Calculated properties

## Sn-alloyed anatase TiO2 with 1 Sn on the Ti sublattice per 8 formula units, (001)-oriented film under -2% biaxial strain, space group P-42m
HSE06 on r²SCAN+rVV10 geometries results
remark: not checked against measurements; its symmetry isn't settled
theoretical electronic band gap: 4.0 eV

## rutile-structured TiO2 with 2 scandium substituted for titanium and 1 missing oxygen atom per 8 formula units, lowest-energy configuration found, (101) film coherently strained to MoO2, space group P1
HSE06 on r²SCAN+rVV10 geometries results
remark: not checked against measurements
theoretical electronic band gap: 4.0 eV

## polar orthorhombic (Pca21) Hf0.5Zr0.5O2 with Gd on 6.25% of the cation sites, Ga on 6.25% of the cation sites and compensating vacancies on 3.12% of the O sites, stress-free, one quasi-random Hf14Zr14Gd2Ga2O62 cell, lowest unconstrained path found for polarization reversal in 32 formula units
HSE06 on r²SCAN+rVV10 geometries results
remark: 4f levels left out
theoretical electronic band gap (at the transition state): 5.0 eV

## Sc-doped rocksalt AlN with 58.3% of the cation sites substituted, zero pressure, one Sc28Al20N48 SQS
HSE06 on r²SCAN+rVV10 geometries results
remark: this method missed its lab check
theoretical electronic band gap (counting any defect levels): 1.8 eV